Computed values

SSe$_{3}$SnW (space group Pm, no. 6) by r2SCAN-L (remark: doubtful: it includes the strain energy of another functional's geometry) → energy of formation -0.37 eV per atom
AgErTe$_{2}$ (space group P$\bar{4}$2$_{1}$m, no. 113), at 2 GPa by HSE06 → net moment 0.75 μB per atom
HfTi2B4 (space group Immm) by BLYP (remark: doubtful: it includes the strain energy of another functional's geometry) → energy of formation -0.78 eV per atom
silicon(IV) oxide (SiO$_{2}$) (space group P1, no. 1), -1% uniaxial strain along [100] by PBEsol (remark: doubtful: it relaxed to a cell whose proportions differ from the given one's by over 8%) → mean electron mass 0.59 electron masses [observed: SiO2 (amorphous): electron mass 0.5 m_e (film, tunnelling effective mass, thermally grown thin oxide, Fowler-Nordheim tunnelling)]
LiRbSe (space group P4/nmm, no. 129), +1.2% uniaxial strain along [100] by PET-OMat-S+D3(BJ) (machine-learned potential) → energy relative to the unstrained cell 0.421 meV/atom, uniaxial stress, positive in tension 0.443 GPa
ZrPt4Au4 (space group I4/mmm) by PET-OMat-S (machine-learned potential) → elastic constant C44 58.72 GPa, Poisson's ratio (Hill average) 0.387, longitudinal speed of sound in a polycrystal 3.677 km/s, transverse speed of sound in a polycrystal 1.578 km/s, elastic Debye temperature 206.5 K
BaIn$_{4}$IrRh$_{2}$ (space group R$\bar{3}$m, no. 166) by PET-OMAD-S (machine-learned potential) → energy of formation -0.30 eV per atom
CuNb$_{4}$RhW$_{2}$ (space group R$\bar{3}$m, no. 166) by SevenNet-0 (machine-learned potential) (remark: without LO-TO splitting) → top optical phonon 193 cm⁻¹
Ti3AlTe6 (space group R-3) by vdW-DF-cx → density of states within about 0.2 eV of the Fermi level 0.873 states/eV per atom
Co$_{4}$CuNi (space group P$\bar{6}$, no. 174) by PET-OMat-S (machine-learned potential) → lowest optical phonon at the zone centre (negative if imaginary) 146.7 cm⁻¹
CsScMgF6 (space group P312) by r²SCAN → hole mass (harmonic mean over directions) 2.006 m_e
B$_{2}$Nb$_{4}$PtSe (space group P$\bar{6}$m2, no. 187) by MS-PBEl → density of states within about 0.2 eV of the Fermi level 0.455 states/eV per atom
Nb$_{2}$Se$_{10}$Sn$_{3}$ (space group C2/m, no. 12) by r2SCAN+D3(BJ) → volume 25.5 Å³ per atom
AsIn$_{6}$N$_{5}$ (space group P31m, no. 157), -2.4% uniaxial strain along [11-20] by GFN1-xTB (tight binding) → volume 18.3 Å³ per atom
Ge$_{2}$Ta$_{3}$Zr (space group Fmm2, no. 42) by PBEsol → density of states within about 0.2 eV of the Fermi level 0.569 states/eV per atom
IrRu$_{3}$Zr$_{2}$ (space group R$\bar{3}$m, no. 166), +0.75% biaxial strain in the (0001) plane by HSE06 (remark: doubtful: the average over energy may be far from the value at the Fermi level itself, and can even change the other way) → density of states within about 0.2 eV of the Fermi level 0.613 states/eV per atom